Calculated properties

Calculations on CHN in I4mm, no. 107 (external pressure of 4 GPa) with HSE06+D3 yield a lowest optical phonon frequency at Γ (imaginary shown as negative) of 282.1 cm-1.